{"formula": "SrNi₂P₂", "sg": "I4/mmm", "case": "r2SCAN-optimized geometry", "xc": "HSE06 + Boltzmann transport with a constant mean free path", "remark": "not checked against measurements", "Δρ⊥/ρ0 (orbital, averaged over three axes, Bλ = 100 T·nm) [%]": 0.88, "Δρ⊥/ρ0 (orbital, averaged over three axes, Bλ = 1000 T·nm) [%]": 30, "longitudinal Lorentz-force magnetoresistance Δρ/ρ0 (three-axis mean, B × mean free path = 100 T nm) [%]": 0.29, "longitudinal Lorentz-force magnetoresistance Δρ/ρ0 (three-axis mean, B × mean free path = 1000 T nm) [%]": 10}
{"formula": "Si(100)-2×1:H, with a single H on every dimer atom", "case": "reaction BuSH → SBu* + H* (by S-H scission, opening one of the surface's Si-Si bonds; BuSH = butanethiol), in-plane cell area 1.18 nm², pressure of the gas 10 Pa", "xc": "transition-state theory on r2SCAN+rVV10", "remark": "this method missed its lab check on sticking probabilities", "Arrhenius activation energy for reaction from the adsorbed state (250 °C) [eV]": 1.37, "log10 of the pre-exponential factor for the reaction from the adsorbed state in s⁻¹ at 250 °C": 12.3, "lg(k/s⁻¹) for the reaction starting from the adsorbed state, 250 °C": -0.9, "log10 of the rate constant of the reverse reaction in s⁻¹ at 250 °C": -4.9, "log10 of the fraction of impinging molecules that react at 250 °C": -15.1}
{"formula": "a-InZnO (In:Zn = 5:1)", "case": "In atom (bonded to 6 O; to 5 O without the defect; 2.59 Å from the defect) at interstitial H (charge -1; as a hydroxyl; nearest metals In at 2.5 Å, In at 2.6 Å, In at 2.6 Å, In at 2.7 Å and In at 3.0 Å)", "xc": "HSE06 on r2SCAN geometries", "remark": "such values missed their lab check, which had only other elements; a learned potential made the glass; it may ionize in a larger cell; metals trap two of the electrons, and in HSE06 such forms are almost never as stable as charge +1; includes a lasting rearrangement of the glass", "¹¹⁵In quadrupolar coupling constant C_Q [MHz]": -244}
{"formula": "amorphous InGaZnO4", "case": "O atom (bonded to 2 In and 1 Zn; 3.62 Å from the defect) at an O vacancy holding two H (charge +2; as one H on metal and a hydroxyl; the missing O was bonded to 2 In and 1 Zn; nearest metals In at 2.0 Å, In at 2.3 Å, Zn at 2.7 Å, Ga at 3.4 Å and Ga at 3.6 Å)", "xc": "r2SCAN", "remark": "such values missed their lab check; a learned potential made the glass; the structure isn't a minimum in HSE06", "¹⁷O NMR quadrupolar coupling parameter C_Q [MHz]": 5.57, "quadrupolar asymmetry parameter ηQ": 0.28}
{"formula": "monoclinic ZrO2", "sg": "P21/c", "case": "Cr on Zr's site, net spin 3 μB at charge -1 and 4 μB at charge -2", "xc": "r2SCAN", "remark": "such energies were too low in their lab check", "vertical photoionization energy for electron emission from charge state -2 [eV]": 2.22}
{"formula": "Ru substituting for one Cu atom at a depth of 1.2 Å in Cu(110)", "xc": "RPBE on rescaled rev-vdW-DF2 geometries", "remark": "the same calculation in rev-vdW-DF2 missed its lab check on pure metals", "substitution energy of Ru for Cu relative to bulk Ru and bulk Cu [eV]": 1.04, "impurity segregation energy, E(this site) − E(same site type 3.7 Å deep) [eV]": 0.14}
{"formula": "gas-phase dissociative ionization e⁻ + BH2Et → BH2⁺ + C2H5 + 2 e⁻", "xc": "B2GP-PLYP-D3(BJ)//ωB97X-D3(BJ)", "remark": "not checked against measurements", "thermodynamic energy threshold E_thr at 0 K [eV]": 12.45}
{"formula": "La-doped wurtzite Al₀.₇₅Sc₀.₂₅N with La on 16.7% of cation sites", "case": "(0001) layer under equibiaxial strain of +1%, one Al₂₈Sc₁₂La₈N₄₈ special quasi-random cell, domain-wall-free polarity inversion through the h-BN-like layered structure", "xc": "r2SCAN+rVV10", "cell volume per cation at the saddle point [Å³]": 24.30, "lattice parameter ratio c/a of the transition-state structure": 1.431, "calculated band gap Eg (at the transition state) [eV]": 1.74}
{"formula": "reaction Ti(CH3CH(CH3)O)2* → Ti(CH3CH(CH3)O)* + CH3CH(CH3)O* on Al-terminated γ-TiAl(110)", "xc": "optB88-vdW//rev-vdW-DF2", "remark": "the same calculation in rev-vdW-DF2 missed its lab check", "activation energy (Ea) relative to the adsorbed reactant state [eV]": 1.29}
{"formula": "RhSi", "sg": "Pnma", "case": "Co on Si's site", "xc": "PBEsol", "local magnetic moment of the Co defect atom, positive when parallel to the cell's total moment [Bohr magnetons]": 1.83}
{"formula": "dissociative ionization of gaseous MoOCl(NH₂) into MoO(NH₂) + Cl⁺ + 2 e⁻ by electron impact", "xc": "r2SCAN-D4//ωB97X-D3(BJ)", "remark": "not checked against measurements; a ground state's spin is unsure", "thermodynamic energy threshold E_thr at 0 K [eV]": 17.48}
{"formula": "clean (001)-oriented monoclinic HfO₂ surface", "case": "C atom (in C2H5O; bonded to 2 H, O and C) of reacted EtOH (split into C2H5O (on Hf) and H (on O)), surface coverage 0.95 nm⁻²", "xc": "HSE06 ΔSCF on r2SCAN+rVV10 geometries", "remark": "not checked against measurements; the surface is metastable, as it has a lower form; other products may be lower", "core-level C 1s binding-energy shift (relative to C bonded to 2 H, O and C in gaseous EtOH) [eV]": -0.55}